DFT results

PBEsol run on monoclinic lanthanum rhodium silicide LaRhSi₂ (100) [P2₁/m], film thickness 8.8 Å finished: surface energy = 1.41 J/m²
PBEsol run on tetragonal calcium copper arsenide CaCuAs (110) [I4₁md], film thickness 7.2 Å finished: surface energy = 0.88 J/m²
HISS run on tetragonal Ti₄Mo intermetallic [I4/m], (100) surface plane, film thickness 7.2 Å (remark: doubtful: it includes the strain energy of another functional's geometry) finished: surface energy = 2.68 J/m²
SevenNet-0 (machine-learned potential) run on trigonal S2 Se1 Zn3 (101̄0) [P31m], film thickness 17.3 Å finished: surface energy = 0.35 J/m²
r²SCAN run on tetragonal niobium gallium antimonide Nb₄GaSb₂ (101) [I4/mcm], film thickness 8.9 Å finished: surface energy = 1.76 J/m²
PBEsol run on orthorhombic MgHf₃Pt₂ intermetallic [Pmc2₁], (010) surface plane, film thickness 8.0 Å finished: surface energy = 1.67 J/m²
optPBE-vdW run on tetragonal TaPd₂ intermetallic [I4/mmm], (001) surface plane, film thickness 4.2 Å finished: surface energy = 2.06 J/m²
HISS run on Zr3C2O [C2/m], (010) surface, 9.8 Å film (remark: doubtful: it includes the strain energy of another functional's geometry) finished: surface energy = 2.55 J/m²